Computed values

alpha-quartz silicon(IV) oxide [P3221], F_i–H_i center, net charge 0 e / r2SCAN (remark: such values missed their lab check; the frozen core may make Si's shifts 10 to 20% too large) / initial-state Si 2p binding-energy shift from the perfect crystal (one atom 0.6 Å from the defect's centre): 0.17 eV / initial-state Si 2p binding-energy shift from the perfect crystal (one atom 3.3 Å from the defect's centre): 0.11 eV / initial-state Si 2p binding-energy shift from the perfect crystal (one atom 3.5 Å from the defect's centre): -0.19 eV / initial-state Si 2p binding-energy shift from the perfect crystal (one atom 4.0 Å from the defect's centre): 0.21 eV / initial-state Si 2p binding-energy shift from the perfect crystal (one atom 4.7 Å from the defect's centre): 0.18 eV / initial-state Si 2p binding-energy shift from the perfect crystal (one atom 4.9 Å from the defect's centre): -0.10 eV
oxygen vacancy near the a-HfO2/a-InGaZnO4 interface, interface 1, depth 0.7 Å into a-InGaZnO4, CN(Hf) = 1, CN(In) = 1, CN(Zn) = 1, Fermi energy at the a-InGaZnO4 VBM, molecular O2 as reference / HISS (remark: one site in one model; a nearby site is lower; a lower state of another sort isn't counted; a lower structure may be missing; not checked against measurements) / formation energy (charge +2): -1.82 eV
GaN (wurtzite), Sc content 33.3% of cation sites, 0 GPa, Ga32Sc16N48 quasirandom supercell, single configuration, one polar domain / HSE06 (remark: not checked against measurements) / piezoelectric constant e33: 1.66 C/m² / piezoelectric constant e31: -0.52 C/m² / piezoelectric constant e15: -0.24 C/m² / piezoelectric constant e31,f of a clamped film: -1.37 C/m²
NH/CoSi2(111), clean surface, Si-Co-Si trilayer termination, molecular adsorbate, areal density 0.91 nm⁻² / rev-vdW-DF2 (remark: a bond of the surface opens) / shortest bond from adsorbate N to surface Si: 1.97 Å
NH2/NH-terminated β-Si3N4(0001) (6.0 NH2/nm², 6.0 NH/nm²), etch step (*N)2(*NH)Si(OH) + HCl(g) → (*N)2(*NH)SiCl + H2O(g) (HCl replacing OH), simulation box with 1.50 nm² in-plane area / r2SCAN+rVV10 / length of the new Si-Cl bond in the product: 2.10 Å
iridium monosilicide [Pnma], oxygen interstitial migration, fastest direction: [010] / PBEsol + harmonic transition-state theory on rescaled r2SCAN geometries and vibrations (remark: not checked against measurements; one hop wasn't confirmed by a DFT saddle, so a barrier may be higher; most of the impurity would be trapped at vacancies, so a measured diffusivity would be lower) / log10 of the diffusivity in m²/s (100 °C): -8.9 / log10 of the diffusivity in m²/s (400 °C): -8.0 / log10 of the diffusivity in m²/s (800 °C): -7.6 / activation energy of diffusion (Arrhenius slope at 400 °C): 0.14 eV / log10 of the diffusion prefactor D0 in m²/s (400 °C): -7.0
gaseous CrO2I2, name: diiododioxochromium / B2GP-PLYP-D3(BJ)//ωB97X-D3(BJ) (remark: not checked against measurements; the double hybrid and the other functionals disagree; spin-contaminated) / adiabatic ionization energy (the cation is rearranged): 11.00 eV / adiabatic electron affinity: 1.06 eV
the reaction CH3C(O)CHC(CH2)O* → CH3CCHC(CH2)O* + O* on Si-terminated NiSi2(111) / harmonic transition-state theory on r2SCAN+rVV10//rev-vdW-DF2 (remark: the same calculation in rev-vdW-DF2 missed its lab check on barriers) / log10 of the forward rate constant in s⁻¹ (200 °C): 2.6 / log10 of the forward rate constant in s⁻¹ (300 °C): 4.2 / log10 of the forward rate constant in s⁻¹ (400 °C): 5.4 / log10 of the backward rate constant in s⁻¹ (300 °C, per site at unit coverages): 2.7
freestanding (111)-oriented Hf0.5Zr0.5O2 thin film 5 cation layers thick, cut from the ferroelectric orthorhombic Pca2_1 phase, polar axis c, Hf and Zr in alternate planes, at +1.5% biaxial strain, with 1 × (OH⁻ added on the positive face and H⁺ added on the negative face) per 47 Å² cell / r2SCAN+rVV10 (remark: not checked against measurements) / mean cation Bader charge in cation layer 1 (counted from the polarization's positive face): 2.65 e / mean cation Bader charge in cation layer 2 (counted from the polarization's positive face): 2.67 e / mean cation Bader charge in cation layer 3 (counted from the polarization's positive face): 2.68 e / mean cation Bader charge in cation layer 4 (counted from the polarization's positive face): 2.68 e / mean cation Bader charge in cation layer 5 (counted from the polarization's positive face): 2.65 e
indium monoarsenide, Sb_As center / HSE06 (remark: this method missed its lab check) / only stable charge: 0.00 e
t-HfO2:Ca (P42/nmc) with 3.12% Ca on the cation sublattice and 1.56% charge-compensating V_O on the O sublattice, in-plane lattice fixed to the polar phase's (111) plane at -2% biaxial strain, most stable orientation of this phase, one Hf31CaO63 special quasirandom structure / PBEsol (remark: the same calculation in r2SCAN+rVV10 missed its lab check; the tetragonal cell is distorted, and is tetragonal only on average; functionals disagree widely; the atoms moved further after the cell was relaxed, which leaves some stress) / mean static permittivity (at fixed strain): 20.2 / static permittivity normal to the film (at fixed strain, with its fourfold axis at about 55° to the film's normal): 15.6 / lowest principal static permittivity (at fixed strain): 15.0 / middle principal static permittivity (at fixed strain): 16.3 / highest principal static permittivity (at fixed strain): 29.2
Ru(0001)-(2×2) with 0.25 ML of O in hcp sites, N atom (bonded to 2 C and Ti; one of 2 alike) of intact adsorbed Ti(NMe2)4, adsorption density 0.99 nm⁻² / PBEsol ΔSCF on r2SCAN+rVV10 geometries (remark: not checked against measurements) / core-level N 1s binding-energy shift (relative to N bonded to 2 C and Ti in gaseous Ti(NMe2)4, after adding the adsorbate-free surface's work function): 0.54 eV
HF2⁻-induced rupture of the Si–Si bond in the model silicon cluster SiH3-SiH3 in water, associative attack at 1 molar etchant, with 3 more water molecules included explicitly / B3LYP-D4/C-PCM (remark: this method missed its lab check) / Gibbs energy rise at 25 °C (between the two points that set ωB97M-V's barrier): 113.1 kJ/mol
the gas-phase dissociative electron attachment e⁻ + Cr(acac) → Cr + acac⁻, acac: acetylacetonato / r2SCAN-D4//ωB97X-D3(BJ) (remark: not checked against measurements) / thermochemical threshold energy at 0 K: 0.65 eV
subsurface N_i below the stepped Ir(211) surface, N in its lowest-energy position at 2.15–4.3 Å depth, 1.4 atoms nm⁻² / r2SCAN+rVV10 on rescaled rev-vdW-DF2 geometries (remark: the same calculation in rev-vdW-DF2 missed its lab check on pure metals) / absorption energy (N taken from gaseous NH3 minus 3/2 H2, negative if exothermic): 3.69 eV / energy relative to N on the surface: 3.42 eV
Si in place of one Ti atom 1.3 Å below the Al-terminated Al3Ti(110) surface, Si relaxes off the site / BEEF-vdW on rescaled rev-vdW-DF2 geometries (remark: the same calculation in rev-vdW-DF2 missed its lab check on pure metals) / substitution energy (Si taken from solid Si, Ti returned to solid Ti): 2.37 eV / segregation energy (from the like site 4.0 Å deep, negative if this site is favored): 0.21 eV